Calculated properties

single In adatom, θ-TaN(0001) with full NH coverage in place of the next N | rev-vdW-DF2 (remark: an idealized termination) | nearest N neighbor distance at the minimum-energy binding site 2.42 Å | perpendicular height over the clean surface's highest atom, in the most favorable site 0.78 Å | Bader charge q in the most favorable site 0.62 e | absolute value of the Hirshfeld-projected spin moment on the adatom, most stable site 0.00 μB